Simulation summary

1. CdHgBe3Se5 [Imm2], +1.2% uniaxial strain along [100]: vdW-DF2 (remark: doubtful: it includes the strain energy of another functional's geometry) energy difference ΔE with respect to the unstrained lattice 12.11 meV atom⁻¹
2. BiOI, sheet, +3% uniaxial strain along a shortest lattice vector: PET-OMat-S+D3(BJ) (machine-learned potential) energy difference ΔE with respect to the unstrained lattice 5.180 meV atom⁻¹, uniaxial stress (tension positive) 2.091 N/m
3. CdZnSn$_2$O$_6$ [R3, No. 146], under biaxial strain of +3% in the (10-10) plane: MACE-MPA-0+D3(BJ) (machine-learned potential) energy difference ΔE with respect to the unstrained lattice 12.33 meV atom⁻¹, average in-plane normal stress (+ tensile, − compressive) 4.701 GPa
4. Cu$_2$GaAlO$_4$ [C2/m, No. 12], under biaxial strain of -0.5% in the (001) plane: DFT-PBE energy difference ΔE with respect to the unstrained lattice 0.909 meV atom⁻¹
5. Na$_6$SbBi [P-6m2, No. 187], +2% [0001] uniaxial strain, lateral dimensions fixed: DFT (LDA) energy difference ΔE with respect to the unstrained lattice 1.763 meV atom⁻¹, tension-positive uniaxial stress 0.965 GPa
6. InGaO$_3$ [R32, No. 155], under biaxial strain of -1% in the (0001) plane: DFT-PBEsol energy difference ΔE with respect to the unstrained lattice 2.833 meV atom⁻¹, average in-plane normal stress (+ tensile, − compressive) -3.836 GPa
7. HfTiVN3 [I4mm], +1.2% biaxial strain in the (001) plane: MACE-MPA-0 (machine-learned potential) energy difference ΔE with respect to the unstrained lattice 4.665 meV atom⁻¹, average in-plane normal stress (+ tensile, − compressive) 5.805 GPa
8. BST 50/50 (BaSrTi$_2$O$_6$) [R3m, No. 160], under biaxial strain of -2% in the (0001) plane: DFT-PBEsol energy difference ΔE with respect to the unstrained lattice 11.80 meV atom⁻¹, average in-plane normal stress (+ tensile, − compressive) -7.732 GPa
9. orthorhombic lanthanum indium oxide, under biaxial strain of -1% in the (001) plane: DFT-PBE energy difference ΔE with respect to the unstrained lattice 2.050 meV atom⁻¹, average in-plane normal stress (+ tensile, − compressive) -2.104 GPa
10. K2NiF4-type dirubidium manganese tetrafluoride, under biaxial strain of +0.75% in the (001) plane: PET-OMat-S (machine-learned potential) energy difference ΔE with respect to the unstrained lattice 0.472 meV atom⁻¹, average in-plane normal stress (+ tensile, − compressive) 0.532 GPa
11. dipraseodymium trioxide (Pr$_2$O$_3$) [P-3m1, No. 164], under uniaxial strain of -0.5% in the [0001] direction: SevenNet-0 (machine-learned potential) energy difference ΔE with respect to the unstrained lattice 0.100 meV atom⁻¹, tension-positive uniaxial stress -0.427 GPa
12. GeSb$_2$STe$_3$, atomically thin sheet, uniaxial strain ε$_{yy}$ = +3%, y in-plane and ⊥ shortest lattice vector: PET-OMat-S (machine-learned potential) energy difference ΔE with respect to the unstrained lattice 2.201 meV atom⁻¹, uniaxial stress (tension positive) 1.054 N/m
13. ordered W$_{0.5}$Mo$_{0.5}$Se$_2$, atomically thin sheet, uniaxial strain of +0.8% parallel to the shortest primitive vector: DFT-PBEsol energy difference ΔE with respect to the unstrained lattice 0.660 meV atom⁻¹, uniaxial stress (tension positive) 0.920 N/m
14. SnGeSi$_{10}$ [Cm, No. 8], under biaxial strain of -1.2% in the (001) plane: GFN1-xTB (tight binding) energy difference ΔE with respect to the unstrained lattice 3.391 meV atom⁻¹, average in-plane normal stress (+ tensile, − compressive) -1.989 GPa
15. Ta$_2$NbN$_3$ [P3, No. 143], under uniaxial strain of -2.4% in the [11-20] direction: DFT (r2SCAN) energy difference ΔE with respect to the unstrained lattice 9.563 meV atom⁻¹, tension-positive uniaxial stress -10.79 GPa
16. ScIn$_2$GaO$_6$ [R3, No. 146], under biaxial strain of -1.5% in the (10-10) plane: DFT-PBEsol energy difference ΔE with respect to the unstrained lattice 4.654 meV atom⁻¹, average in-plane normal stress (+ tensile, − compressive) -3.965 GPa